Crystal & Case & Method & Remark & Reaction energy (each species adsorbed separately) [eV] \\
\hline
dissociation step *CC(C)O → *CCO + *C on the (10$\bar{1}$5) facet of Ru & - & rev-vdW-DF2 & not checked against measurements & -0.62 \\
dissociation of adsorbed SiHOC(CH$_3$)(CHC(CH$_3$)(O)) into acac* and SiH* on Mo(111) & acac: acetylacetonate & r²SCAN+rVV10//rev-vdW-DF2 & not checked against measurements & -0.63 \\